gaseous SnH3(CF3), name: trihydrido(trifluoromethyl)tin
functional: binary-encounter-Bethe (BEB) theory on Hartree-Fock orbitals with an ωB97M-V threshold
remark: this method missed its lab check
peak total electron-impact ionization cross section: 8.60 Å²

gaseous Zn(OH)(Me-amd), name: (N,N'-dimethylacetamidinato)(hydroxo)zinc
functional: binary-encounter-Bethe (BEB) theory on G0W0 levels//ωB97X-D3(BJ)
remark: this method missed its lab check
peak total electron-impact ionization cross section: 19.7 Å²